Na2ZnPt2O6 (C2/m) was studied in r²SCAN, where its energy above hull equals 0.0 meV/atom, its cohesive energy equals 4.14 eV/atom, its density equals 7.52 g/cm³ and its formation energy with spin-orbit coupling equals -1.246 eV/atom.